Computed values

HSE06 hybrid DFT predicts that tetragonal TlLiZnS2 (I-4m2, no. 119) has an enthalpy of formation of -0.88 eV per atom.